Within r2SCAN+rVV10, the (001) surface of SbS2 (No. 12) (S termination above Sb) is found to have a mean surface energy of 0.21 J/m², a cleavage energy of 26.0 meV/Å² and a mean tensile surface stress averaged over directions of 0.4 N/m.

Within HSE06, the (11-20) surface of Cs3Tl2Cl9 (No. 167) (2 Cl termination above 2 Cs, from the bulk band edges) is found to have an electron affinity of 3.87 eV.

Within r2SCAN with HSE06 band edges, oxygen-site chlorine in Ag4SiO4 (No. 86) (remark: further charges may be stable) is found to have a transition level above valence band (+1/0) of 1.71 eV and a transition level below conduction band (+1/0) of 0.14 eV.

Within r2SCAN with HSE06 band edges, nitrogen-site carbon in MgB9N (No. 166) (at the chemical potential limit most favorable to the defect) is found to have a formation energy with Fermi level at valence band top (charge +1) of -0.07 eV, a formation energy with Fermi level at valence band top (charge 0) of 0.25 eV and a formation energy with Fermi level at valence band top (charge -1) of 1.89 eV.

Within r2SCAN, LaCo5P3 (No. 63) is found to have a formation energy of -0.72 eV/atom.

LaY3O6 (Ia-3) was studied in r2SCAN, where its volume equals 15.8 Å³/atom.

Al on Y's site next to Zr on Y's site in cubic Y2O3 (Ia-3) was studied in r2SCAN, where its transition level above valence band (+2/+1) equals 0.04 eV, its transition level above valence band (+1/0) equals 4.26 eV and its transition level above valence band (0/-1) equals 4.54 eV.

Zirconium-site strontium in monoclinic ZrO2 (No. 14) was studied in HSE06 (remark: the host may rearrange around Sr_Zr(+2)), where its net spin moment (charge +2) equals 2 μB.